Computed values

1. adsorbate-free W(100), one impact of a neutral 8 eV He atom, incident along the normal, on a line that passes 0.35 Å from W 1.5 Å below the top and 1.87 Å from W 3.1 Å below the top, slab at 0 K, depths below the host's highest atom, negative above it: r2SCAN molecular dynamics (remark: one trajectory, not a mean) projectile kinetic energy at 0.7 fs 7.89 eV, projectile kinetic energy at 4 fs 7.64 eV, projectile kinetic energy at 7.5 fs 7.02 eV, projectile kinetic energy at 11.1 fs 5.80 eV, projectile kinetic energy at 15.2 fs 4.20 eV, projectile kinetic energy at 20 fs 0.78 eV
2. adsorbate-free Ru(0001), one impact of a neutral 5 eV F atom, incident along the normal, aimed at a point 0.1 Å from the highest Ru atom, on a line that passes 0.10 Å from Ru at the top and 1.48 Å from Ru 2.0 Å below the top, slab at 0 K, depths below the host's highest atom, negative above it: r2SCAN molecular dynamics (remark: the total energy wasn't well conserved; one trajectory, not a mean) projectile kinetic energy at 1.1 fs 7.01 eV, projectile kinetic energy at 8.3 fs 8.39 eV, projectile kinetic energy at 15 fs 8.00 eV, projectile kinetic energy at 20.7 fs 0.03 eV, projectile kinetic energy at 27.4 fs 4.83 eV, projectile kinetic energy at 36.7 fs 3.92 eV
3. Br/Si(100)-(2×1) (two Br per dimer, one on each atom), one impact of a neutral 25 eV Ar atom, incident along the normal, aimed at a point 0.1 Å from the highest Si atom, on a line that passes 0.77 Å from Br 2.1 Å above the top and 0.10 Å from Si at the top, slab at 0 K, depths below the host's highest atom, negative above it: r2SCAN molecular dynamics (remark: one trajectory, not a mean) projectile kinetic energy at 1.2 fs 25.02 eV, projectile kinetic energy at 7.1 fs 24.97 eV, projectile kinetic energy at 13 fs 24.28 eV, projectile kinetic energy at 19.2 fs 19.84 eV, projectile kinetic energy at 26.9 fs 6.71 eV, projectile kinetic energy at 28.7 fs 5.54 eV
4. monolayer of MoS2, one impact of a neutral 25 eV H atom, incident along the normal, on a line that passes 1.44 Å from S at the top and 1.89 Å from S at the top, slab at 0 K, depths below the host's highest atom, negative above it: r2SCAN molecular dynamics (remark: one trajectory, not a mean) projectile kinetic energy at 0.1 fs 25.05 eV, projectile kinetic energy at 1 fs 25.08 eV, projectile kinetic energy at 1.9 fs 25.15 eV, projectile kinetic energy at 2.9 fs 25.22 eV, projectile kinetic energy at 3.8 fs 24.72 eV, projectile kinetic energy at 4.7 fs 24.46 eV
5. adsorbate-free Pt(111), one impact of a neutral 4 eV Xe atom, incident at 45° from the normal, on a line that passes 1.34 Å from Pt at the top and 1.03 Å from Pt at the top, slab at 0 K, depths below the host's highest atom, negative above it: r2SCAN molecular dynamics (remark: one trajectory, not a mean) projectile kinetic energy at 166.1 fs 1.75 eV, projectile kinetic energy at 172.1 fs 1.64 eV, projectile kinetic energy at 250.1 fs 2.10 eV, projectile kinetic energy at 286.1 fs 2.22 eV, projectile kinetic energy at 322.1 fs 2.22 eV, projectile kinetic energy at 394.1 fs 2.16 eV
6. (0001) facet of a graphite crystal, one impact of a neutral 36 eV Ar atom, incident along the normal, aimed at a point 0.1 Å from the middle of the widest gap between the top atoms, on a line that passes 1.32 Å from C at the top and 1.36 Å from C at the top, slab at 0 K, depths below the host's highest atom, negative above it: r2SCAN molecular dynamics (remark: one trajectory, not a mean) projectile kinetic energy at 59.1 fs 2.40 eV, projectile kinetic energy at 76.5 fs 3.41 eV, projectile kinetic energy at 92.1 fs 3.91 eV, projectile kinetic energy at 107.7 fs 3.97 eV
7. fluorinated monoclinic HfO2(-111), with 18.3 F per nm², one impact of a neutral 5 eV Cl atom, incident along the normal, on a line that passes 1.14 Å from F 1.0 Å above the top and 1.30 Å from Hf 0.5 Å below the top, slab at 0 K, depths below the host's highest atom, negative above it: r2SCAN molecular dynamics (remark: the total energy wasn't well conserved; one trajectory, not a mean) projectile kinetic energy at 1.3 fs 5.05 eV, projectile kinetic energy at 13.3 fs 5.07 eV, projectile kinetic energy at 25.4 fs 4.69 eV, projectile kinetic energy at 36.8 fs 3.05 eV, projectile kinetic energy at 39 fs 2.74 eV, projectile kinetic energy at 60.8 fs 1.20 eV
8. amorphous SiO₂ with 1.4 free OH groups per nm², one impact of a neutral 15 eV Ar atom, incident along the normal, aimed at a point 0.1 Å from the middle of the widest gap between the top atoms, on a line that passes 0.78 Å from O 3.4 Å below the top and 1.48 Å from Si 3.7 Å below the top, slab at 0 K, at the moment of the greatest force on the projectile: r2SCAN molecular dynamics (remark: the total energy wasn't well conserved; one trajectory, not a mean; a learned potential made the glass) E_kin,proj 7.70 eV
9. adsorbate-free Cu(111), one impact of a neutral 75 eV Ar atom, incident along the normal, aimed at a point 0.1 Å from the highest Cu atom, on a line that passes 0.10 Å from Cu at the top and 1.36 Å from Cu 2.1 Å below the top, slab at 0 K, depths below the host's highest atom, negative above it: r2SCAN molecular dynamics (remark: the pseudopotentials make the closest collision's repulsion too high; one trajectory, not a mean) projectile kinetic energy at 0.7 fs 75.02 eV, projectile kinetic energy at 4.1 fs 74.96 eV, projectile kinetic energy at 7.5 fs 74.77 eV, projectile kinetic energy at 10.9 fs 73.53 eV, projectile kinetic energy at 14.5 fs 58.71 eV, projectile kinetic energy at 17 fs 16.12 eV